Simulation summary

Compound	Symmetry	System	Functional	Result
Zr$_5$SnSi$_2$	I4/mcm	-	r²SCAN	field gradient Vzz (Sn) 3.89 ×10²¹ V/m²; field gradient's asymmetry (Sn) 0.00; field gradient Vzz (Si) 2.85 ×10²¹ V/m²; field gradient's asymmetry (Si) 0.37
Sr2CaGe2N2	P21/m	-	r²SCAN	width of hyperbolic range 0.97 eV; mean interband ε2 from 800 to 2500 nm 1.2
W$_3$MoTe$_6$Se$_2$	P-6m2	-	r2SCAN+rVV10	calculated least direct gap 0.39 eV; calculated band gap with spin-orbit coupling 0.14 eV
Cr$_3$Rh$_2$Ir$_3$	Immm	-	r²SCAN	absorption of a small sphere in water (400 to 700 nm) 7.7 μm²/μm³; absorption of a small sphere in water (700 to 1350 nm) 3.0 μm²/μm³
Pt$_7$GaGe$_2$Bi$_2$	I4/mmm	-	r²SCAN	colour CIELAB (L*) 82; colour CIELAB (a*) -3; colour CIELAB (b*) -1; colour CIELAB (C*) 4
LaZn$_3$Si	I4mm	-	r²SCAN	bulk modulus 85 GPa
AuScAs$_2$O$_7$	C2	-	r²SCAN	mean Bader charge (Au) 0.57 e; mean Bader charge (Sc) 2.21 e; mean Bader charge (As) 2.86 e; mean Bader charge (O) -1.22 e
MgTaN$_2$	P4/mmm	-	r²SCAN	field gradient Vzz (Mg) 0.02 ×10²¹ V/m²; field gradient Vzz (Ta) -18.2 ×10²¹ V/m²; field gradient's asymmetry (Ta) 0.00; quadrupole coupling size (Ta) 1398 MHz; highest NQR line (Ta) 300 MHz
BaAgF$_4$	Cmcm	-	r²SCAN	volume 16.9 Å³ per atom
cobalt(II) fluorosulfate (CoS$_2$O$_6$F$_2$)	P-3	-	r2SCAN+U+rVV10	bulk modulus 24 GPa
NaCa$_2$ReO$_6$	P2$_1$/c	-	r2SCAN shifted to the HSE06 gap	refractive index at long wavelengths 2.14; electronic permittivity 4.58; refractive index at 589 nm 2.24; birefringence at long wavelengths 0.042; birefringence at 589 nm 0.052; Abbe number 15
TaRuIrGa	I-4m2	99Ru Mössbauer parameters	r²SCAN	isomer shift against Ru metal (Ru) -0.37 mm/s; quadrupole coupling (Ru) 0.26 mm/s; field gradient Vzz (Ru) 3.30 ×10²¹ V/m²; field gradient's asymmetry (Ru) 0.00